Computed values

- 3R-LaCuO₂, +1% [11-20] uniaxial strain: HSE06 theoretical energy band gap 3.83 eV
- HfPt₄Se₉Te [P3m1], +0.8% (0001) biaxial strain: LDA theoretical energy band gap 0.00 eV